Computed values

[r2SCAN on r2SCAN+rVV10 geometries] clean α-Al2O3(0001) slab, surface Al atom (bonded to 3 O, and to N of the adsorbate; 0.5 Å above the adsorbate-free surface's top heavy atom) beside the adsorbed product of the step SiMe3(NMe2) → SiMe3* + NMe2*, coverage 0.73 per nm² (remark: the product may have lower forms): ground-state Bader charge of Al = 2.47 e, final-state partial charge on Al from Bader analysis, including the charge of the core hole = 2.93 e
[r2SCAN] wurtzite aluminum nitride [P6_3mc], B_{Al}–N_{i} complex, charge -1: average partial charge from Bader analysis of 2 aluminum atoms 3.1 Å away from the defect center = 2.40 e, Bader charge on a single Al atom at 3.2 Å from the defect centre = 2.40 e, average partial charge from Bader analysis of 2 nitrogen atoms 3.2 Å away from the defect center = -2.39 e, average partial charge from Bader analysis of 2 aluminum atoms 3.6 Å away from the defect center = 2.39 e, average partial charge from Bader analysis of 2 nitrogen atoms 4.4 Å away from the defect center = -2.40 e